DFT results

According to one-shot HSE06 on r2SCAN+rVV10 orbitals and geometries, a freestanding (100)-oriented nonpolar Pbcn Hf<sub>0.5</sub>Zr<sub>0.5</sub>O<sub>2</sub> thin film with a thickness of 6 cation layers (indexed on a 4.9 × 5.7 × 5.2 Å cell, Hf and Zr in alternate planes, with 1 H2O taken up on each face per 30 Å² cell) (remark: not checked against measurements; sensitive to the arrangement of H) has a shift in bulk-based ionization potential from the bare-slab value (averaged over both surfaces) of -0.76 eV.
According to one-shot HSE06 on r2SCAN+rVV10 orbitals and geometries, an isolated slab with 8 metal-atom layers built from bulk P21/c ZrO<sub>2</sub> in the (110) orientation (with 3 × (O replaced by NH) on each face per 39 Å² cell) (remark: not checked against measurements; sensitive to the arrangement of H) has a shift in bulk-based ionization potential from the bare-slab value (averaged over both surfaces) of -0.66 eV.
According to one-shot HSE06 on r2SCAN+rVV10 orbitals and geometries, an isolated slab with 8 metal-atom layers built from bulk P21/c HfO<sub>2</sub> in the (-101) orientation (with 3 HF taken up on each face per 35 Å² cell) (remark: not checked against measurements; sensitive to the arrangement of H) has a shift in bulk-based ionization potential from the bare-slab value (averaged over both surfaces) of 0.97 eV.